transition-state theory on r2SCAN+rVV10 (no better than guessing on published processes) gives the initial uptake of Mo(CO)6 after the inhibitor 2,2,6,6-tetramethyl-3,5-heptanedione (enol) (100 Pa; a full layer wherever it stays) on bare Mo(110) versus amorphous SiO2 with 4.1 OH per nm² (precursor at 10 Pa) (remark: this method missed its lab check on sticking probabilities; first steps on ideal surfaces, not a film's selectivity; one patch of a glass that a learned potential made; the slab has a lower form; this approach missed its lab check on selectivity; uptake on Mo(110) is rough; uptake on SiO2 is rough) a log10 of the uptake rate on Mo(110) over that on SiO2 (150 °C) of 9.0, a log10 of the uptake rate on Mo(110) over that on SiO2 (250 °C) of 14.9 and a log10 of the uptake rate on Mo(110) over that on SiO2 (350 °C) of 12.3.